First-principles data

When Pt<sub>4</sub>Se (#114) is calculated with r²SCAN, the lattice parameter along the a axis is 5.498 angstrom, the lattice parameter c is 5.365 angstrom, the density ρ is 17.60 g/cm³ and the mean nearest-neighbour distance is 2.546 angstrom.
When LiNaTa2O6 (Amm2) is calculated with HSE06@PBE, the theoretical bandgap energy is 4.33 eV.
We ran LDA on NbTaS<sub>2</sub>Se<sub>2</sub> (#12) (remark: doubtful: it includes the strain energy of another functional's geometry) and found that its formation enthalpy is -1.05 eV per atom.
When calcium hexaboride (CaB<sub>6</sub>) (#221) is calculated with LDA, the shear modulus (VRH average) is 87.62 GPa, the Young's modulus E in the Hill approximation is 222.6 GPa, the elastic constant C<sub>11</sub> is 461.9 GPa, the elastic constant C<sub>12</sub> is 11.32 GPa, the elastic constant C<sub>44</sub> is 40.79 GPa and the Poisson's ratio (Hill) is 0.270. Experiment gives it a Young's modulus of 451 GPa (CaB6 type).
When Ta<sub>2</sub>MoPd<sub>9</sub> (#123) (+3.6% equibiaxial strain in (001), other strain components zero) is calculated with MACE-MPA-0 (machine-learned potential), the strain-induced change in total energy is 48.26 meV per atom and the average of the two in-plane principal stresses (tension taken as positive) is 12.40 GPa.
When In<sub>6</sub>GaBi (#123) (biaxially strained by +3% in the (100) plane) is calculated with MACE-MPA-0 (machine-learned potential), the strain-induced change in total energy is 0.555 meV per atom and the average of the two in-plane principal stresses (tension taken as positive) is 0.170 GPa.
When VRh<sub>2</sub> (#139) (lattice parameters set to CrRh<sub>2</sub> values) is calculated with MACE-MPA-0 (machine-learned potential), the K<sub>0</sub> is 248 GPa.
When Y<sub>4</sub>BiSb<sub>3</sub> (#65) is calculated with PBEsol, the volume is 29.0 Å^3/atom.
When PtCu<sub>2</sub>Te<sub>6</sub> (#162) is calculated with r²SCAN, the lattice parameter along the a axis is 6.973 angstrom, the lattice parameter c is 5.189 angstrom, the density ρ is 8.268 g/cm³ and the mean nearest-neighbour distance is 2.693 angstrom.
We ran revTPSS on GeSc2Te4 (I-4) (remark: doubtful: it includes the strain energy of another functional's geometry) and found that its formation enthalpy is -0.62 eV per atom.
When ScFeSb (#186) (ferromagnetic order) is calculated with SOGGA, the mean density of states in a window of roughly ±0.4 eV centred on E<sub>F</sub> is 0.999 states/eV per atom, the spin polarization P close to the Fermi level is -43.90 % and the largest local spin magnetic moment μ<sub>spin</sub> is 1.480 μB.
When ordered AgCl<sub>0.5</sub>I<sub>0.5</sub> (#156) (+1.5% axial strain in the [11-20] direction) is calculated with PBEsol, the average lateral strain is -0.657 %.